First-principles data

SiO₂ zeolite TON with 6 bridging CF₂ groups
functional: PBE-D4
bulk modulus of elasticity: 35.4 GPa
low-frequency dielectric constant: 3.93
H₂O binding energy: 40.2 kJ mol⁻¹